First-principles data

Compound	Space group	Case	Method	Defect formation energy [eV]
SnSiO4	Cmmm	neutral H interstitial, 24-atom cell, from the pure elements	SevenNet-l3i5 (machine-learned potential)	0.95